Calculated properties

According to optB88-vdW//rev-vdW-DF2, the AlH(CH3)* → Al(CH3)* + H* step on the (101) face of Al/Cu-terminated θ-CuAl2 (remark: the same calculation in rev-vdW-DF2 missed its lab check) has a forward barrier Ea,fwd, referenced to the adsorbed reactant of 0.38 eV.
According to RPBE//rev-vdW-DF2, the reaction AlH(CH3)2* → Al(CH3)2* + H* on Al-terminated RuAl(100) precovered with 6.5 CH3 per nm² (1.07 nm² cell) (remark: the barrier may be too high, as the path starts above the reactants' lowest state; the layer rearranges into a higher form than its reference, and a lower one may exist; the reactant is unbound in this method, so this means little) has a forward barrier Ea,fwd, referenced to the adsorbed reactant of 1.58 eV.
According to r2SCAN+rVV10//rev-vdW-DF2, the reaction RuCl4* → RuCl3* + Cl* on Ru(0001) precovered with 11.8 H per nm² (1.02 nm² cell) (remark: the same calculation in rev-vdW-DF2 missed its lab check on clean surfaces' barriers; may be bound too weakly, as this method favours another spin) has a forward barrier Ea,fwd, referenced to the adsorbed reactant of 0.41 eV, an ETS relative to the gas-phase reactant of -4.04 eV and a transition-state energy relative to that on the clean surface, both referenced to the gas phase of 2.40 eV.
At the rev-vdW-DF2 level, the dissociation of adsorbed HCOOH into adsorbed CHOH and O on C6H6-precovered Mo(321) (1.2 C6H6 per nm²) (1.67 nm² cell) (remark: this method missed its lab check on clean surfaces' barriers) shows a forward barrier Ea,fwd, referenced to the adsorbed reactant of 0.48 eV and a reverse activation energy relative to the separately adsorbed products of 1.64 eV.